DFT results

1. Cu5Ni in C2/m: LDA electronic DOS in a window of about ±0.2 eV centered on the Fermi energy 0.411 states/eV per atom
2. InN5Sc2Y2 in I4mm, (110) surface, film thickness 4.7 Å: PBE (remark: doubtful: it includes the strain energy of another functional's geometry) surface energy 0.89 J/m²
3. zinc-blende GaSb in F-43m: PET-MAD-S 1.6 (machine-learned potential) volume per atom 28.9 Å^3/atom
4. platinum disulphide in P-3m1, sheet, 1-layer-thick film: r2SCAN (remark: doubtful) mh* (harmonic average over directions) 0.784 mₑ